crystal & space group & case & functional & calculated electronic band gap [eV] & observed \\
\hline
CdSnSeTe & P3m1, no. 156 & - & LDA & 0.00 & - \\
vacancy-ordered double perovskite Rb2TiCl6 & Fm-3m & on the lattice of K2TiCl6 & GW (G0W0 from PBE) & 4.65 & - \\
InSbS3 & Cm, no. 8 & at a pressure of 0.5 GPa & HSE06 & 2.06 & - \\
MnSe & I-4m2, no. 119 & (110) plane strained biaxially by +1% & PBE & 1.28 & unstrained MnSe (NaCl type, Fm-3m): band gap 2.5 eV \\